DFT results

Q: What does HSE06 give for K2CuIrH6 (space group P-3m1, #164)?
A: The electron effective mass is 0.69 m_e.

Task: estimate the PET-OMAD-S (machine-learned potential) result for Ag2Al2Se3Te (space group C2, #5).
Answer: shear modulus (Hill average) 16.78 GPa, Young's modulus (Hill average) 45.68 GPa, Poisson's ratio (Hill average) 0.361, longitudinal speed of sound in a polycrystal 3.867 km/s, transverse speed of sound in a polycrystal 1.801 km/s and elastic Debye temperature 205.3 K

Q: What does MACE-MPA-0 (machine-learned potential) give for MgLa2Y (space group P4mm, #99) (remark: without LO-TO splitting)?
A: The highest zone-center phonon is 197 cm-1.

Task: estimate the MACE-MPA-0 (machine-learned potential) result for BaMn2Sb2 (space group I4/mmm, #139) (+3% uniaxial strain along [100]) (remark: not the ground state).
Answer: lowest optical phonon at the zone centre (negative if imaginary) 44.39 cm⁻¹

Task: estimate the PET-OMat-S (machine-learned potential) result for In2AlP2As (space group P3m1, #156) (+1% biaxial strain in the (0001) plane).
Answer: volume 25.8 Å³/atom

Task: estimate the r2SCAN result for ordered YTe0.5Se0.5 (space group R3m, #160) (-0.75% uniaxial strain along [11-20]).
Answer: lattice constant c 21.86 Å, density 6.024 g/cm³, mean distance to the nearest neighbour 2.909 Å, shortest distance from Y to its first shell of neighbours 2.821 Å, longest distance from Y to its first shell of neighbours 3.149 Å and mean transverse strain 0.196 %

Q: What does AM05 give for Ti3HfC2N2 (space group Cmmm, #65)?
A: The density of states within about 0.2 eV of the Fermi level is 0.317 states/eV per atom.

Task: estimate the r2SCAN result for Cs2PtCl2Br2 (space group Pmm2) (-3% biaxial strain in the (001) plane, other dimensions held).
Answer: mean distance to the nearest neighbour 2.688 Å, shortest distance from Cs to its first shell of neighbours 3.460 Å and longest distance from Cs to its first shell of neighbours 3.640 Å

Q: What does PET-OMAD-S (machine-learned potential) give for LaSr4 (space group R-3m, #166)?
A: The bulk modulus is 16 GPa.

Task: estimate the r2SCAN result for MgInAlSe3S (space group P1, #1).
Answer: formation energy -1.09 eV/atom

Q: What does PBEsol give for MnFe2Al3 (space group P4/mmm) (at 4 GPa)?
A: The density of states within about 0.2 eV of the Fermi level is 0.946 states/eV per atom, the spin polarisation near the Fermi level is -67.40 % and the largest spin moment on one atom is 2.100 μB.

Task: estimate the AM05 result for tellurium (space group Pm-3m, #221) (at 3 GPa).
Answer: density of states within about 0.2 eV of the Fermi level 0.527 states/eV per atom, mean Fermi velocity 16.41 10⁵ m/s, Drude plasma energy (mean over directions) 11.24 eV and resistivity times mean free path, ρλ (mean over directions) 6.414 10⁻¹⁶ Ω m²